Computed values

crystal; system; functional; remark; zirconium interstitial or interstitialcy migration barrier in the [110] direction [eV]; zirconium interstitial or interstitialcy migration barrier in the [1̄10] direction [eV]
Zr diffusion along the coincidence interface of Cu(001) with TiN(001); 13:9 surface unit cells, twist angle 33.7°, in-plane strain in TiN of 1.5% and 1.5%; RPBE; "the same calculation in r2SCAN missed its lab check; an idealized interface; may depend on the cell's width"; 1.89; 1.89